Crystal, Symmetry, Theory, Result
Ba2Sn, Pnma, r2SCAN+rVV10, mass per unit volume 5.04 g/cm³; decomposition energy ΔE_d (compound minus competing phases) -65 meV per atom; cohesive energy 3.43 eV atom⁻¹
Nb2V3Ir, R-3m, r²SCAN, mass per unit volume 9.65 g/cm³; decomposition energy ΔE_d (compound minus competing phases) 13 meV per atom; cohesive energy 6.03 eV atom⁻¹; Fermi-level density of states 1.07 per eV per atom
Cu3GaHfSe4, P-43m, r²SCAN, mass per unit volume 5.71 g/cm³; decomposition energy ΔE_d (compound minus competing phases) 289 meV per atom; cohesive energy 3.93 eV atom⁻¹
PdSi2Se5, Amm2, optB86b-vdW, mass per unit volume 4.56 g/cm³; decomposition energy ΔE_d (compound minus competing phases) 36 meV per atom
CoNi2Be5, P4/mmm, r²SCAN, mass per unit volume 5.45 g/cm³; decomposition energy ΔE_d (compound minus competing phases) 19 meV per atom; cohesive energy 4.45 eV atom⁻¹; Fermi-level density of states 0.28 per eV per atom
K2PdI2Br4, Cm, r²SCAN, mass per unit volume 4.21 g/cm³; decomposition energy ΔE_d (compound minus competing phases) 21 meV per atom; cohesive energy 2.54 eV atom⁻¹
Si4HBr, P2/m, optB86b-vdW, mass per unit volume 2.44 g/cm³; decomposition energy ΔE_d (compound minus competing phases) 36 meV per atom
Na2ZnSi, Cmcm, r²SCAN, mass per unit volume 2.56 g/cm³; decomposition energy ΔE_d (compound minus competing phases) -37 meV per atom; cohesive energy 2.17 eV atom⁻¹; Fermi-level density of states 0.056 per eV per atom
HgIn6Bi2, R-3m, r²SCAN, mass per unit volume 8.56 g/cm³; cohesive energy 2.14 eV atom⁻¹; Fermi-level density of states 0.42 per eV per atom
Cs5K4As3, P-3m1, r2SCAN+rVV10, mass per unit volume 3.93 g/cm³; decomposition energy ΔE_d (compound minus competing phases) 13 meV per atom; cohesive energy 1.86 eV atom⁻¹
SrY2Te4, P2/m, r2SCAN+rVV10, mass per unit volume 5.06 g/cm³; decomposition energy ΔE_d (compound minus competing phases) 17 meV per atom; cohesive energy 4.72 eV atom⁻¹
Na6P4O10·4H2O, P-1, r²SCAN, mass per unit volume 2.29 g/cm³; decomposition energy ΔE_d (compound minus competing phases) 72 meV per atom; cohesive energy 4.22 eV atom⁻¹